compound	symmetry	case	functional	remark	result
Re5S2Se4Te4	P3m1	-	rev-vdW-DF2	-	formation energy 0.06 eV/atom
Pd2Co3Pt2Ni	I-4m2	ε_biax = -1.5% in the (100) plane	r²SCAN	doubtful	energy relative to the unstrained cell -5.003 meV/atom